Calculated properties

| compound | space group | theory | remark | result | observed |
|---|---|---|---|---|---|
| Cs2Sn2Cl3Br3 | P-4m2 | PBE+D3 | doubtful: it includes the strain energy of another functional's geometry | formation energy -1.62 eV/atom | - |
| alpha-aluminum orthoarsenate | - | GGA-PBEsol | - | mass per unit volume 3.304 g/cm3; mean distance to the closest neighbouring atom 1.706 Å; a-axis length 5.050 Å; c-axis lattice parameter 11.33 Å; average distance from the As site to its 4 nearest neighbors 1.697 Å | density 3.359 g/cm³ (trigonal), a = 5.06 Å |